Calculated properties

NbVN2 (space group Pmm2), 2 + 2 superlattice | AM05 | cell volume per atom: 9.5 A^3/atom
H2HgF4 (space group C2/m), at 3 GPa | rVV10 (remark: doubtful: two programs disagree under rVV10; without LO-TO splitting) | highest-frequency Γ mode without LO–TO splitting: 2357 cm^-1
Y2AsN (space group P4/mmm), at 5 GPa | WC | cell volume per atom: 18.5 A^3/atom
Ga2Al4PNAs4 (space group Cm), +4.5% shear strain between [001] and [010] | DFT (PBEsol) | E_strained − E_unstrained: 6.292 meV/atom | shearing stress: 2.253 GPa
MnPt5 (space group Cmmm) | HSEsol | net magnetization: 0.96 Bohr magnetons per atom
TiTaW2Si2 (space group Fmm2) | MACE-MPA-0 (machine-learned potential) | cell volume per atom: 15.0 A^3/atom
BaCa2Bi2 (space group P-3m1) | EV93 | electron band mass: 0.55 m_0
TaAs2 (space group P6422) | PET-OMat-S (machine-learned potential) | lowest optical phonon frequency at Γ (imaginary shown as negative): 53.43 cm^-1
TaMo3S4Se2Te2 (space group P3m1) | rVV10 | near-Fermi-level density of states (DOS, window half-width ≈ 0.4 eV): 0.369 states/eV per atom | Voigt–Reuss–Hill shear modulus: 27.41 GPa | VRH Young's modulus: 69.68 GPa | C11: 150.1 GPa | C12: 56.28 GPa | C13: 13.10 GPa
fluorite-type AuIn2, -0.75% uniaxial strain along [110] | HSE06 hybrid DFT | lowest optical phonon frequency at Γ (imaginary shown as negative): 111.7 cm^-1
Fr2KSbH2F4 (space group I4/mmm) | PET-MAD-S 1.6 (machine-learned potential) (remark: without LO-TO splitting) | highest-frequency Γ mode without LO–TO splitting: 1211 cm^-1
Zr4RuAlN2 (space group P-6m2) | DFT-LDA | near-Fermi-level density of states (DOS, window half-width ≈ 0.2 eV): 0.502 states/eV per atom
K2AuLiS2 (space group C2/m) | EV93 | direction-averaged optical dielectric constant: 3.340 | mean long-wavelength refractive index: 1.827
cubic BaFeO3 (space group Pm-3m) | DFT (PBEsol) (remark: without LO-TO splitting) | highest-frequency Γ mode without LO–TO splitting: 444 cm^-1
BaMnGa2Ge (space group P4/mmm), +2.4% biaxial strain in the (100) plane, other dimensions held | HSE06 hybrid DFT | theoretical energy gap: 0.00 eV
SrYNO (space group P4/mmm) | MACE-MPA-0 (machine-learned potential) (remark: without LO-TO splitting) | highest-frequency Γ mode without LO–TO splitting: 402 cm^-1